With HSE06, we obtain for a (001) thin film of Ti3SiC (~12 Å thick, indexed on the ordered crystal's axes, outermost Ti replaced by Hf) a calculated band gap of 0.00 eV.
With vdW-DF-cx, we obtain for the (10-11) surface of Fe3Ge2 (R-3m) (16.7 Å film) a magnetization M of 1.00 μ_B/atom.
Calculations on a (10-10)-oriented Sc3RhIn3Sn2 surface (P-62m) (6.3 Å thick layer) with rev-vdW-DF2 (remark: doubtful: it includes the strain energy of another functional's geometry) yield a specific surface energy of 0.86 J m-2.
With PBEsol+D3, we obtain for Cd5HgS3Te3 (Cm) (remark: doubtful: it includes the strain energy of another functional's geometry) an enthalpy of formation of -0.41 eV per atom.